transition state of the gas-phase ligand exchange SiHCl3 + Si(CH3)3(N(CH3)2) → SiCl3N(CH3)2 + SiH(CH3)3, singlet reaction channel by ωB97X-D3(BJ) → length of the forming Si–H bond 1.63 Å, Mayer bond order (MBO) of the Si–H bond being formed 0.51
amorphous In-Ga-Zn oxide (In:Ga:Zn = 1:1:2), Ga atom (bonded to 4 O at 1.81 to 1.88 Å), defect-free, quenched sample 8 by r2SCAN with semicore states (remark: such values missed their lab check; a learned potential made the glass) → gallium-71 quadrupolar coupling C_Q -13.1 MHz
gas-phase reaction Rh(OAc)3 + H2 → RhH(OAc)2 + AcOH by transition-state theory on ωB97M-V//PBE0-D3(BJ) (remark: not checked against measurements; oxidative addition wasn't searched) → log10 of the pseudo-first-order rate constant in s⁻¹ at 100 Pa of co-reactant and 200 °C -2.5, log10 of the pseudo-first-order rate constant in s⁻¹ at 100 Pa of co-reactant and 300 °C -1.1, log10 of the pseudo-first-order rate constant in s⁻¹ at 100 Pa of co-reactant and 400 °C -0.1
monoclinic Ga$_2$O$_3$, Li$_{Ga}$–Li$_{Ga}$ complex, charge -1, spin 1/2, on the Ga site with 4 O at a mean 1.84 Å and the Ga site with 4 O at a mean 1.84 Å, about C2 symmetry, nucleus: Ga with 6 O at 1.94 to 2.10 Å, 1.94 Å from the atom with the most spin, mean of 2 alike by r2SCAN on HSE06 geometries (remark: the isotropic part lacks core polarization; in a test radical the isotropic part was over 25% off the all-electron value) → Fermi contact term for ⁶⁹Ga -51.6 MHz, dipolar hyperfine coupling T(⁶⁹Ga) (A∥ = A$_{iso}$ + 2T) 0.54 MHz